DFT results

Crystal & Case & Functional & Remark & Result \\
\hline
SiO2 glass of ordinary density modelled by the bond-switching method & one CO2 molecule & r²SCAN+rVV10 & not checked against measurements; the glass is a bond-switching model & gas permeation barrier, taken as the maximum insertion energy along the easiest path through the glass with respect to the free gas (median of 5 supercells) 0.54 eV; zero-point-corrected permeation barrier (maximum along the most favorable pathway through the glass, referenced to the isolated gas-phase species, median of 5 simulation cells) 0.59 eV; median percolation barrier for diffusion through 5 glass cells, each measured from its deepest site 1.11 eV; activation energy for diffusion with ZPE correction (peak of the most favourable route through the glass, measured from the lowest-energy site, median across 5 cells) 1.13 eV \\
hydrogenated amorphous carbon (a-C:H) with 36% H (modelled as C96H54) & one Kr atom, at one cell's bottleneck, centred 1.64 Å from the nearest atom of the undisturbed glass, closest contact Kr to H 2.14 Å & r²SCAN+rVV10 & not checked against measurements; the glass is a bond-switching model & permeation barrier (highest point on the lowest-barrier path through the glass, relative to the free gas) 2.37 eV; migration energy E_m (deepest site to the peak of the lowest-barrier path across the glass) 2.77 eV; ΔZPE (permeation barrier) 0.02 eV \\
hydrogenated amorphous silicon carbon nitride (SiCN:H) with 21 at.% H (model composition Si46N32C26H28) & one He atom, at one cell's bottleneck, in a ring of 9 Si, 5 C and 4 N atoms, centred 1.21 Å from the nearest atom of the undisturbed glass, closest contact He to H 1.74 Å & r²SCAN on r²SCAN+rVV10 geometries & not checked against measurements; the glass is a bond-switching model; bonds of the glass change & permeation barrier (highest point on the lowest-barrier path through the glass, relative to the free gas) 1.18 eV; migration energy E_m (deepest site to the peak of the lowest-barrier path across the glass) 1.14 eV \\
non-crystalline silicon oxycarbide containing 9 atom % C but no H (simulation cell Si42C10O64) & one NO molecule, at one cell's bottleneck, in a ring of 10 Si, 1 C and 9 O atoms, centred 2.35 Å from the nearest atom of the undisturbed glass, closest contact N to O 2.46 Å & PBE0-D3(BJ) on r²SCAN+rVV10 geometries & not checked against measurements; the glass is a bond-switching model; the search can miss sites where the gas takes an electron or reacts & permeation barrier (highest point on the lowest-barrier path through the glass, relative to the free gas) 0.37 eV; migration energy E_m (deepest site to the peak of the lowest-barrier path across the glass) 0.67 eV \\
amorphous SiOCN containing 11 atomic percent hydrogen (modeled as Si40O40N18C10H14) & one Cl2 molecule, at one cell's bottleneck, in a ring of 11 Si, 1 C, 3 N and 7 O atoms, centred 2.12 Å from the nearest atom of the undisturbed glass, closest contact Cl to H 2.46 Å & PBE0-D3(BJ) on r²SCAN+rVV10 geometries & not checked against measurements; the glass is a bond-switching model; for the intact gas, which may also react with the glass & permeation barrier (highest point on the lowest-barrier path through the glass, relative to the free gas) 0.25 eV; migration energy E_m (deepest site to the peak of the lowest-barrier path across the glass) 0.84 eV \\
organosilicate glass (SiCOH) with CH2 as a quarter of its bridges (modelled as Si32C16O48H32) & one NH3 molecule, at one cell's bottleneck, centred 0.84 Å from the nearest atom of the undisturbed glass, closest contact H to H 1.97 Å & PBE0-D3(BJ) on r²SCAN+rVV10 geometries & not checked against measurements; the glass is a bond-switching model; what the saddle joins is unconfirmed; a lower path may be missing; the top is approximate, as no saddle converged & permeation barrier (highest point on the lowest-barrier path through the glass, relative to the free gas) 0.79 eV; migration energy E_m (deepest site to the peak of the lowest-barrier path across the glass) 1.29 eV \\
amorphous-phase Si4O5N2 & one NH3 molecule, at one cell's bottleneck, centred 2.31 Å from the nearest atom of the undisturbed glass, closest contact H to O 1.96 Å & PBE0-D3(BJ) on r²SCAN+rVV10 geometries & not checked against measurements; a learned potential made the glass; one of the path's saddles is unconfirmed, so the barrier may be too low & permeation barrier (highest point on the lowest-barrier path through the glass, relative to the free gas) 0.30 eV; migration energy E_m (deepest site to the peak of the lowest-barrier path across the glass) 1.54 eV \\
BPSG with an atomic ratio B:P:Si = 3:2:14 (modeled as Si28B6P4O75) & one CO molecule & PBE0-D3(BJ) on r²SCAN+rVV10 geometries & not checked against measurements; the glass is a bond-switching model; in some cells what the saddle joins is unconfirmed, or the top is approximate, as no saddle converged & gas permeation barrier, taken as the maximum insertion energy along the easiest path through the glass with respect to the free gas (median of 5 supercells) 0.80 eV; median percolation barrier for diffusion through 5 glass cells, each measured from its deepest site 1.03 eV \\
porous carbon-doped oxide (SiCOH) with a methyl-to-silicon ratio of 2:3 (Si27C18O45H54 supercell) & one CO2 molecule, at one cell's bottleneck, centred 2.68 Å from the nearest atom of the undisturbed glass, closest contact C to H 2.72 Å & r²SCAN on r²SCAN+rVV10 geometries & not checked against measurements; the glass is a bond-switching model; a lower path may be missing & permeation barrier (highest point on the lowest-barrier path through the glass, relative to the free gas) -0.07 eV; migration energy E_m (deepest site to the peak of the lowest-barrier path across the glass) 0.17 eV \\
a-SiO2 with OH:Si = 1:6 (Si36O75H6 cell) & one NH3 molecule, at one cell's bottleneck, centred 0.6 Å from the nearest atom of the undisturbed glass, closest contact H to O 2.01 Å & r²SCAN on r²SCAN+rVV10 geometries & not checked against measurements; the glass is a bond-switching model; what the saddle joins is unconfirmed; the barrier is only a lower bound for its path; a lower path may be missing & permeation barrier (highest point on the lowest-barrier path through the glass, relative to the free gas) 0.74 eV; migration energy E_m (deepest site to the peak of the lowest-barrier path across the glass) 1.39 eV \\
amorphous sp²-BN & one Xe atom & rev-vdW-DF2 on r²SCAN+rVV10 geometries & not checked against measurements; the glass is a bond-switching model & gas permeation barrier, taken as the maximum insertion energy along the easiest path through the glass with respect to the free gas (median of 5 supercells) 4.63 eV; median percolation barrier for diffusion through 5 glass cells, each measured from its deepest site 4.74 eV \\
fluorosilicate glass (SiOF) with 7% F (modelled as Si36F8O68) & one NH3 molecule, at one cell's bottleneck, in a ring of 8 Si and 8 O atoms, centred 2.28 Å from the nearest atom of the undisturbed glass, closest contact H to O 2.07 Å & r²SCAN on r²SCAN+rVV10 geometries & not checked against measurements; the glass is a bond-switching model & permeation barrier (highest point on the lowest-barrier path through the glass, relative to the free gas) 0.33 eV; migration energy E_m (deepest site to the peak of the lowest-barrier path across the glass) 0.74 eV \\
amorphous-phase TiO2 & one Ar atom, at one cell's bottleneck, in a ring of 5 Ti and 5 O atoms, centred 1.62 Å from the nearest atom of the undisturbed glass, closest contact Ar to O 2.44 Å & rev-vdW-DF2 on r²SCAN+rVV10 geometries & not checked against measurements; a learned potential made the glass; bonds of the glass change & permeation barrier (highest point on the lowest-barrier path through the glass, relative to the free gas) 3.67 eV; migration energy E_m (deepest site to the peak of the lowest-barrier path across the glass) 3.15 eV \\
amorphous organosilicate dielectric (SiCOH) averaging 0.33 methyl groups per silicon atom (simulated as Si30C10O55H30) & one triplet O2 molecule, at one cell's bottleneck, centred 1.77 Å from the nearest atom of the undisturbed glass, closest contact O to H 2.37 Å & r²SCAN+rVV10 & not checked against measurements; the glass is a bond-switching model; the search can miss sites where the gas takes an electron or reacts & permeation barrier (highest point on the lowest-barrier path through the glass, relative to the free gas) 0.20 eV; migration energy E_m (deepest site to the peak of the lowest-barrier path across the glass) 0.45 eV; ΔZPE (permeation barrier) 0.04 eV \\
amorphous Si44N62H26 (a model of SiN:H at 20 at.% H concentration) & one NH3 molecule, at one cell's bottleneck, in a ring of 7 Si and 7 N atoms, centred 1.45 Å from the nearest atom of the undisturbed glass, closest contact H to H 1.67 Å & PBE0-D3(BJ) on r²SCAN+rVV10 geometries & not checked against measurements; the glass is a bond-switching model; bonds of the glass change; for the intact gas, which may also react with the glass; a lower path may be missing & permeation barrier (highest point on the lowest-barrier path through the glass, relative to the free gas) 2.40 eV \\